Computed values

In$_{2}$O$_{4}$Sr$_{3}$Te$_{2}$ [R$\bar{3}$m], pressurized to 3 GPa by r2SCAN+D3(BJ) (remark: doubtful: it relaxed to a cell whose proportions differ from the given one's by over 8%) => near-Fermi-level density of states (DOS, window half-width ≈ 0.4 eV) 0.222 states/eV per atom
GeO$_{3}$Sn$_{2}$ [C2/c] by PBEsol => near-Fermi-level density of states (DOS, window half-width ≈ 0.4 eV) 0.192 states/eV per atom